An O atom (neighbours Ga at 1.89 Å (which has 5 O), In at 2.17 Å (6 O), In at 2.24 Å (6 O), In at 2.36 Å (6 O)) in a-InGaZnO4 cooled at a rate of 3 × 10¹² K/s (defect-free, quenched sample 4) was studied in LAK ΔSCF on r²SCAN geometries (remark: not checked against measurements; a learned potential made the glass), where its core-electron binding energy shift ΔCEBE of O 1s from the O mean in the defect-free film equals 0.07 eV.

An O atom (bonded to 2 H, and to Mo of the surface) of intact adsorbed H2O on clean (110) surface of molybdenum (coverage 0.89 per nm²) was studied in RPBE ΔSCF on r²SCAN+rVV10 geometries (remark: not checked against measurements; at best metastable, as a reacted form is lower), where its oxygen 1s core-electron binding energy shift (ΔCEBE) from O bonded to 2 H in gaseous H2O, after addition of the work function of the surface without adsorbate equals -1.91 eV.

Within PBEsol ΔSCF on r²SCAN geometries, interstitial hydrogen adjacent to a nitrogen-for-oxygen substitution in bixbyite indium oxide (space group Ia-3) (charge 0, atom: O with 4 In at 2.11 to 2.28 Å, 2.8 Å from the defect) (remark: such values missed their lab check) is found to have an O 1s binding energy shift with respect to the pristine bulk of -0.19 eV.

An O atom (bonded to 1 C at 1.46 Å and 1 Si at 1.65 Å with an angle of 110°; 0.6 Å into the amorphous SiO2 from the interface at the C face (000-1) of 4H-SiC) in a stack of SiO2/4H-SiC (polar faces, model 3) was studied in HSE06 ΔSCF (remark: atoms' shifts narrowly missed their lab check; one small model of the interface), where its O 1s XPS peak shift towards higher binding energy from the average position inside the amorphous SiO2 equals -0.91 eV.

Within PBEsol ΔSCF on HSE06 geometries, an O atom (bonded to 3 Ga at 1.82 to 1.90 Å; 1.1 Å into the β-Ga2O3 from the interface) in a stack of amorphous Al2O3 on (-201) β-Ga2O3 (remark: atoms' shifts narrowly missed their lab check; one small model of the interface; the glass has partly ordered) is found to have a ΔEB(O 1s) relative to the average inside β-Ga2O3 of 0.26 eV, an initial-state part of the O 1s shift (relative to the mean line inside the β-Ga2O3) of -0.11 eV and a final-state (screening) part of the O 1s shift (relative to the mean line inside the β-Ga2O3) of 0.37 eV.

Within PBEsol ΔSCF on HSE06 geometries, an O atom (bonded to 2 Si at 1.62 to 1.64 Å with an angle of 142°; 2.6 Å into the amorphous SiO2 from the Si/SiO2 interface at the channel's lower face) in a stack of Hf0.5Zr0.5O2/SiO2/Si(001) (remark: atoms' shifts narrowly missed their lab check; one small model of the interface) is found to have an O 1s binding energy shift with respect to the average peak position within the amorphous SiO2 on the upper surface of the channel of -0.30 eV, an O 1s initial-state shift with respect to the average binding energy in the interior of the amorphous SiO2 on top of the channel of -0.23 eV and a core-hole relaxation part of the O 1s chemical shift with respect to the interior average of the amorphous SiO2 on the channel's upper surface of -0.07 eV.

Interstitial O in monoclinic ZrO2 (space group P21/c) (charge -2, atom: O with 3 Zr at 2.09 to 2.20 Å and 5 O at 2.36 to 2.62 Å, part of the defect) was studied in r²SCAN ΔSCF (remark: such values missed their lab check), where its ΔEB(O 1s) relative to the perfect-crystal O site average equals -1.33 eV, its initial-state term of ΔEB(O 1s) (reference: mean over O sites in the perfect lattice) equals -1.15 eV and its final-state term of the O 1s CLS (referenced to the mean of all O sites in the defect-free bulk) equals -0.18 eV.

Within r²SCAN ΔSCF on HSE06 geometries, an O atom (bonded to 2 Si at 1.63 to 1.65 Å with an angle of 146°; 0.3 Å into the amorphous SiO2 from the interface) in a stack of amorphous SiO2 on rutile SnO2(101) (remark: atoms' shifts narrowly missed their lab check; one small model of the interface; includes this model's interface dipole) is found to have a core-level O 1s binding-energy shift (relative to the mean line inside the rutile SnO2) of 1.37 eV.

An O atom (neighbours Ga at 1.92 Å (which has 4 O), Ga at 1.97 Å (5 O), In at 2.20 Å (6 O), In at 2.26 Å (5 O); 2.93 Å from the defect) at interstitial H (charge -1; as H on metal; nearest metals In at 1.9 Å, In at 1.9 Å, Ga at 2.7 Å, Zn at 3.0 Å and Zn at 3.0 Å) in amorphous In-Ga-Zn-O (In:Ga:Zn = 3:1:1) was studied in r²SCAN ΔSCF (remark: not checked against measurements; a learned potential made the glass; usually not the lowest form at this charge; includes a lasting rearrangement of the glass; without the cell's charged background, about 0.2 eV higher per unit of positive charge), where its core-electron binding energy shift ΔCEBE of O 1s from the O mean in the defect-free film equals 0.71 eV.

Within r²SCAN ΔSCF, an O atom (neighbours In at 2.13 Å (which has 5 O), In at 2.21 Å (5 O), In at 2.23 Å (6 O), In at 2.27 Å (6 O); 2.52 Å from the defect) at interstitial H (charge -1; as H on metal; nearest metals Zn at 1.5 Å, In at 2.0 Å, In at 3.3 Å, Zn at 3.6 Å and In at 3.7 Å) in amorphous In-Ga-Zn-O (In:Ga:Zn = 1:1:2) (remark: not checked against measurements; a learned potential made the glass; usually not the lowest form at this charge; includes a lasting rearrangement of the glass; without the cell's charged background, about 0.2 eV higher per unit of positive charge) is found to have a core-electron binding energy shift ΔCEBE of O 1s from the O mean in the defect-free film of -0.80 eV.

An O atom (bonded to 2 Hf at 2.11 to 2.23 Å and 2 Zr at 2.13 to 2.22 Å; 2.4 Å from the defect's centre; 5.0 Å into the orthorhombic Hf0.5Zr0.5O2 from the interface) at an O vacancy (charge -2; 5.7 Å into the orthorhombic Hf0.5Zr0.5O2 from the interface) in a stack of orthorhombic Hf0.5Zr0.5O2(100) on amorphous SiO2 was studied in HSE06 ΔSCF (remark: atoms' shifts narrowly missed their lab check; one small model of the interface; the alloy is an ordered stand-in), where its core-level O 1s binding-energy shift (relative to the mean line inside the orthorhombic Hf0.5Zr0.5O2 without the defect) equals -0.19 eV.

Within r²SCAN ΔSCF on r²SCAN+rVV10 geometries, an O atom (in C7H9O2Si; bonded to H and Si; accepting an H bond from O, donating an H bond to O) of the adsorbed product of the step O-SiPh(OMe)2* + H2O → O-SiPh(OH)(OMe)* + MeOH (earlier: SiPh(OMe)3 binds at O-H and loses OMe as MeOH) on hydroxylated α-cristobalite SiO2(101) (single silanols, 4.9 OH/nm²) (coverage 0.61 per nm²) (remark: not checked against measurements; the product may have lower forms) is found to have an EB(O 1s) − EB(O 1s of O bonded to 2 H in gas-phase H2O) of -1.53 eV, an initial-state component of the O 1s binding energy shift with respect to O coordinated by 2 H atoms in gaseous H2O of 0.68 eV and an electronic relaxation part of the oxygen 1s XPS shift, referenced to O attached to 2 H in H2O vapour of -2.21 eV.

An O atom (bonded to 2 Si at 1.62 Å with an angle of 139°; 5.4 Å into the amorphous SiO2 from the interface) in a stack of SiO2 on Si(001) (model 2) was studied in HSE06 ΔSCF (remark: atoms' shifts narrowly missed their lab check; one small model of the interface), where its O 1s XPS peak shift towards higher binding energy from the average position inside the amorphous SiO2 equals 0.08 eV.

Within HSE06 ΔSCF on r²SCAN geometries, an O atom (of a hydroxyl; neighbours Ga at 1.89 Å (which has 4 O), Zn at 2.05 Å (3 O), Zn at 2.26 Å (5 O); H at 0.976 Å; 0.98 Å from the defect) at interstitial H (charge -1; as a hydroxyl; nearest metals Zn at 2.4 Å, Zn at 2.5 Å, Ga at 2.5 Å, Ga at 2.8 Å and In at 3.2 Å) in amorphous In-Ga-Zn-O (In:Ga:Zn = 1:1:4) (remark: a learned potential made the glass; it may ionize in a larger cell; metals trap two of the electrons, and in HSE06 such forms are almost never as stable as charge +1; includes a lasting rearrangement of the glass; without the cell's charged background, about 0.2 eV higher per unit of positive charge) is found to have a core-electron binding energy shift ΔCEBE of O 1s from the O mean in the defect-free film of 1.50 eV.

Within RPBE ΔSCF on r²SCAN+rVV10 geometries, an O atom (in MoO2; bonded to Mo) of the adsorbed product of the step MoO2Cl* → MoO2* + Cl* (earlier: MoO2Cl2 dissociates at its bond to Cl) on clean (111) surface of rhodium (coverage 1.01 per nm²) (remark: not checked against measurements; the product may have lower forms) is found to have a chemical shift of the oxygen 1s binding energy relative to oxygen bonded to molybdenum in MoO2Cl2 vapour, corrected by adding the work function of the adsorbate-free surface of -4.24 eV.

Within r²SCAN ΔSCF, an O atom (neighbours Ga at 1.91 Å (which has 5 O), Ga at 1.93 Å (4 O), In at 2.21 Å (6 O), In at 2.35 Å (5 O); 2.06 Å from the defect) at an O vacancy (charge +2; the missing O was bonded to 1 In and 2 Ga; nearest metals In at 1.9 Å, Ga at 2.0 Å, Ga at 2.1 Å, In at 3.3 Å and In at 3.4 Å) in a-InGaO (In:Ga = 1:2) (remark: not checked against measurements; a learned potential made the glass; includes a lasting rearrangement of the glass; without the cell's charged background, about 0.2 eV higher per unit of positive charge) is found to have a core-electron binding energy shift ΔCEBE of O 1s from the O mean in the defect-free film of 0.85 eV.